r²SCAN run on low-density amorphous InGaZnO4 (5.53 g/cm³), H atom (neighbours Ga at 1.67 Å (which has 3 O), Zn at 1.77 Å (3 O); nearest O at 2.67 and 2.74 Å) at an O vacancy holding two H (charge +2; as one H on metal and a hydroxyl; the missing O was bonded to 2 In, 1 Ga and 1 Zn; nearest metals Ga at 1.7 Å, Zn at 2.0 Å, In at 2.6 Å, In at 2.9 Å and Ga at 3.1 Å) (remark: such values missed their lab check, which had only other elements; a learned potential made the glass) finished: quadrupole coupling C_Q of ²H = 0.074 MHz, field-gradient asymmetry η = 0.08